Simulation summary

amorphous Nb2O5 with one added Ni atom, mean over cells' lowest sites
functional: r2SCAN
remark: not checked against measurements; a learned potential made the glass; charge or spin leaves the guest in some cells; an electronic state is unsure
(0/1+) thermodynamic transition level above the valence band edge: 2.83 eV

MgZnSe2 [P-4m2, no. 115], phosphorus atom occupying a magnesium lattice site, an ordered alloy
functional: G₀W₀@r2SCAN + r2SCAN+rVV10 relaxation energies
remark: the host's gap may be too narrow; not converged with the cell's size; not checked against measurements
(0/1+) thermodynamic transition level above the valence band edge: 2.13 eV
(1−/0) thermodynamic transition level above the valence band edge: 2.75 eV

ordinary-density a-SiO2 from a bond-switching model, with one extra Rh atom, mean over cells' lowest sites
functional: r2SCAN
remark: not checked against measurements; the glass is a bond-switching model
(1+/2+) thermodynamic transition level above the valence band edge: 0.78 eV
(0/1+) thermodynamic transition level above the valence band edge: 3.33 eV
(1−/0) thermodynamic transition level above the valence band edge: 4.70 eV

monoclinic zirconium oxide, platinum atom occupying a zirconium lattice site, net spin 1 μB at charge -1 and 0 μB at charge -2, in a metastable form at charge -1
functional: DD-r2SCAN
remark: one charge is never the lowest (negative U)
(2−/1−) thermodynamic transition level above the valence band edge: 2.67 eV
(2−/1−) thermodynamic transition level below the conduction band edge: 3.34 eV

3R-molybdenum(IV) sulfide [R3m, no. 160], scandium atom occupying a molybdenum lattice site
functional: HSE06 + a hydrogenic model with r2SCAN's band mass
remark: less sure for a partly filled d or f shell; not checked against measurements
(1−/0) thermodynamic transition level above the valence band edge: 0.08 eV
(1−/0) thermodynamic transition level below the conduction band edge: 1.21 eV

interstitial Ga impurity in hydrogenated silicon carbonitride dielectric (amorphous SiCN:H, [H] = 21 at.%), mean over cells' lowest sites
functional: HSE06 on r2SCAN geometries
remark: not checked against measurements; the glass is a bond-switching model; the guest binds to a flaw of the glass in some cells
(1+/3+) thermodynamic transition level above the valence band edge: 0.40 eV
(0/1+) thermodynamic transition level above the valence band edge: 2.99 eV

Zn4SeS3 [P-43m], Na on Zn's site, an ordered alloy
functional: r2SCAN with HSE06 band edges + a polaron self-interaction correction
remark: may be too deep; the host's gap may be too narrow; this method missed its lab check
(1−/0) thermodynamic transition level above the valence band edge: 0.52 eV
(1−/0) thermodynamic transition level below the conduction band edge: 2.51 eV

O_i in a-In-Ga-Zn-O (In:Ga:Zn = 2:1:2), at a site where it rests at charge 0 as a peroxide ion, with O bonded to Ga at 1.88 Å, In at 2.24 Å, and O bonded to In at 2.19 Å, In at 2.24 Å
functional: HSE06
remark: a learned potential made the glass; not checked against measurements, and a related check on crystals missed; one site in one model; includes a lasting rearrangement of the glass
(2−/0) thermodynamic transition level above the valence band edge: 1.45 eV